Compound	Symmetry	Functional	Calculated largest spacing between adjacent energy levels near the Fermi level [eV]	Calculated HOMO-LUMO energy gap ΔE_HL [eV]
KH4F5	#15	N12-SX	10.09	10.09